Calculated properties

Task: estimate the r2SCAN result for thallium-doped 3C-SiC (F-43m) with [Tl_C] = 7.6×10²⁰ cm⁻³ (1.56% of that sublattice) (neutral dopants arranged periodically, fixed undoped r2SCAN cell, without spin-orbit interaction) (remark: not checked against measurements; its carriers are neither clearly free nor bound).
Answer: theoretical centroid of the majority-spin Tl p-derived in-gap level, measured from the valence band maximum 1.41 eV, theoretical onset of the majority-spin Tl p-derived gap state above the VBM 1.04 eV, theoretical E_top(Tl p, majority spin, in gap) − E_VBM 1.71 eV, occupation of the in-gap majority-spin Tl p state 100 % and fraction on the thallium atom of the majority-spin Tl p level in the gap 30 %